Ca$_3$SiSe in Imma, No. 74, biaxially strained by -3% in the (001) plane, cell otherwise fixed | r2SCAN meta-GGA | lowest Γ-point phonon frequency excluding acoustic modes (imaginary reported as negative): -69.81 cm-1
α-CTa2 in P-3m1 | r2SCAN meta-GGA | lowest Γ-point phonon frequency excluding acoustic modes (imaginary reported as negative): 122.7 cm-1
ordered W$_{0.25}$Mo$_{0.75}$ in P2/m, No. 10 | EAM (force field) | lowest Γ-point phonon frequency excluding acoustic modes (imaginary reported as negative): 144.5 cm-1
monoclinic NaOH, (001) biaxial strain, ε = -1% | DFT (PBEsol) | lowest Γ-point phonon frequency excluding acoustic modes (imaginary reported as negative): -368.8 cm-1 | ε$_∞$ (isotropic average): 2.437 | long-wavelength index of refraction (isotropic average): 1.561 [lab value: unstrained NaOH (orthorhombic, Cmcm): refractive index 1.47 (at 589 nm, middle principal value)]
CdAl2HfO6 in P-3m1, +1.5% biaxial strain in the (0001) plane | DFT (PBE) | lowest Γ-point phonon frequency excluding acoustic modes (imaginary reported as negative): 74.59 cm-1 | ε$_∞$ (isotropic average): 4.281
intermetallic Na$_2$MgSn in P6$_3$/mmc, No. 194 | DFT (PBEsol) | lowest Γ-point phonon frequency excluding acoustic modes (imaginary reported as negative): 47.82 cm-1
platinum sulfide (PtS$_2$), isolated sheet, in the unit cell of PtSe$_2$ | DFT (PBEsol) | lowest Γ-point phonon frequency excluding acoustic modes (imaginary reported as negative): 279.3 cm-1
scandium gallium aluminum nitride (ScGaAlN$_3$) in I4mm, No. 107 | PET-MAD-S 1.6+D3(BJ) (machine-learned potential) | lowest Γ-point phonon frequency excluding acoustic modes (imaginary reported as negative): 153.0 cm-1
cubic PbHfO3 in Pm-3m, at 3 GPa | DFT (PBEsol) | lowest Γ-point phonon frequency excluding acoustic modes (imaginary reported as negative): -112.6 cm-1 | ε$_∞$ (isotropic average): 6.702 | long-wavelength index of refraction (isotropic average): 2.589 | birefringence (n$_e$ − n$_o$): 0.000
tetragonal SrTiO3 in I4/mcm | vdW-DF | lowest Γ-point phonon frequency excluding acoustic modes (imaginary reported as negative): -162.7 cm-1
magnesium cobalt oxide (MgCoO$_2$) in R$\bar{3}$m, No. 166 | rigid-ion Morse (force field) | lowest Γ-point phonon frequency excluding acoustic modes (imaginary reported as negative): 186.4 cm-1
intermetallic TiRuPtAl in P4mm, No. 99 | SevenNet-l3i5 (machine-learned potential) | lowest Γ-point phonon frequency excluding acoustic modes (imaginary reported as negative): 86.67 cm-1